compound & symmetry & method & remark & mean electron mass [m_e] \\
\hline
ordered Cd$_{0.5}$Hg$_{0.25}$Zn$_{0.25}$Te$_{0.5}$Se$_{0.25}$S$_{0.25}$ & Pmm2 & r²SCAN & - & 0.07 \\
ordered In$_{0.4}$Ga$_{0.6}$P$_{0.8}$Sb$_{0.2}$ & Cm & N12 & - & 0.08 \\
AgAlSiO$_4$ & I$\bar{4}$ & SG4 & - & 0.44 \\
Ba$_3$BN$_3$ & P4/mmm & TASK & - & 0.47 \\
B$_2$NP & P$\bar{4}$m2 & r2SCAN+D3(BJ) & - & 0.32 \\
LiAlTe$_2$O$_8$ & C2/m & MS-PBEl & - & 0.51 \\
Pb$_3$GeS$_3$Se & Pmmm & mBEEF & - & 0.18 \\
CuAlSiSe$_4$ & I$\bar{4}$ & PBEsol & - & 0.23 \\
LiLa$_2$CuO$_2$S$_2$ & P$\bar{4}$m2 & r2SCAN+D4 & doubtful & 0.67 \\
Ga$_2$Ge$_2$O$_7$ & Fd$\bar{3}$m & r2SCAN+D3(BJ) & - & 0.23 \\
CaMgSi$_2$N$_4$ & I$\bar{4}$ & PBEsol+U & - & 0.37 \\
LaThN$_2$I & P2$_1$/m & r²SCAN & doubtful & 0.91 \\